Computed values

r²SCAN run on ScPdAgAu (I-4m2) finished: imaginary part of the dielectric constant due to interband transitions at 0.5 eV = 14, imaginary part of the dielectric constant due to interband transitions at 0.75 eV = 20, imaginary part of the dielectric constant due to interband transitions at 1 eV = 22, imaginary part of the dielectric constant due to interband transitions at 1.25 eV = 32, imaginary part of the dielectric constant due to interband transitions at 1.5 eV = 24, imaginary part of the dielectric constant due to interband transitions at 2 eV = 16
r²SCAN run on ordered Sr0.5Ca0.5LaIn2 (R-3m) finished: imaginary part of the dielectric constant due to interband transitions at 0.5 eV = 19, imaginary part of the dielectric constant due to interband transitions at 0.75 eV = 20, imaginary part of the dielectric constant due to interband transitions at 1 eV = 18, imaginary part of the dielectric constant due to interband transitions at 1.25 eV = 25, imaginary part of the dielectric constant due to interband transitions at 1.5 eV = 22, imaginary part of the dielectric constant due to interband transitions at 2 eV = 28
r²SCAN run on Hf3CuC (Cmcm) finished: imaginary part of the dielectric constant due to interband transitions at 3 eV = 8.1, imaginary part of the dielectric constant due to interband transitions at 5 eV = 7.8
r²SCAN run on PaTcH5 (Immm) finished: imaginary part of the dielectric constant due to interband transitions at 3 eV = 16, imaginary part of the dielectric constant due to interband transitions at 5 eV = 7.0
r²SCAN run on SrPdAgSi2 (I-4m2) finished: imaginary part of the dielectric constant due to interband transitions at 3 eV = 7.2, imaginary part of the dielectric constant due to interband transitions at 5 eV = 6.4
r²SCAN run on Y2AuGa (Amm2) finished: imaginary part of the dielectric constant due to interband transitions at 0.5 eV = 24, imaginary part of the dielectric constant due to interband transitions at 0.75 eV = 42, imaginary part of the dielectric constant due to interband transitions at 1 eV = 26, imaginary part of the dielectric constant due to interband transitions at 1.25 eV = 36, imaginary part of the dielectric constant due to interband transitions at 1.5 eV = 22, imaginary part of the dielectric constant due to interband transitions at 2 eV = 17
r²SCAN run on CaCo4P2 (P42/mnm) finished: imaginary part of the dielectric constant due to interband transitions at 3 eV = 12, imaginary part of the dielectric constant due to interband transitions at 5 eV = 6.2
r²SCAN run on Hf2PdZn6 (P-3m1) finished: imaginary part of the dielectric constant due to interband transitions at 3 eV = 11, imaginary part of the dielectric constant due to interband transitions at 5 eV = 8.9